Simulation summary

monoclinic CoB2O4 (cobalt metaborate) in Pc, no. 7 | r2SCAN+U | density 4.06 g/cm³
EuRu4B4 in P42/n | GGA-PBE | shear modulus 91 GPa | Young's modulus 240 GPa
AcAlCl6 in R3 | HSE | calculated band gap 6.3 eV
tetragonal Al4 As3 Na1 Te2 in I-4m2, no. 119 | HSEsol | formation energy -0.6 eV/atom
rhombohedral intermetallic RbNa2Au3Bi2 in R-3m, no. 166 | HSEsol | calculated band gap 0.2 eV
tetragonal intermetallic CoRh2Ir2 in I4/mmm, no. 139 | r²SCAN | formation energy 0.0 eV/atom
NbIBr3 in P-1 | r²SCAN | volume 33 Å³/atom
monoclinic N12 P5 Sr9 in C2/m, no. 12 | HSE | formation energy -1.0 eV/atom
tetragonal intermetallic Na13Hg5 in I4/m, no. 87 | GGA-PBE | volume 30 Å³/atom
rhombohedral cesium radium vanadium fluoride (Cs2Ra2V3F12) in R-3, no. 148 | r2SCAN+U (remark: the magnetic order is undecided) | magnetic moment 0.2 μB/atom
hexagonal lutetium copper silicide (LuCuSi) in P63/mmc, no. 194 | r²SCAN | density 8.50 g/cm³ | energy above competing phases -44 meV/atom | cohesive energy 4.98 eV/atom | states at Fermi level 0.34 per eV per atom
tetragonal Sr2GaTaO6 (strontium gallium tantalate) in I4/m, no. 87 | r²SCAN | density 7.07 g/cm³ | energy above competing phases -35 meV/atom | cohesive energy 6.19 eV/atom
tetragonal intermetallic Mn2PtGa in P4/mmm, no. 123 | r²SCAN | volume 15 Å³/atom
TiTc2O6 in P-31m | HSE | calculated band gap 2.4 eV
tetragonal cesium platinum germanide (Cs4PtGe4) in I-4, no. 82 | GGA-PBE | magnetic moment 0.0 μB/atom
PbAuO2 in P-1 | r²SCAN | calculated band gap 0.6 eV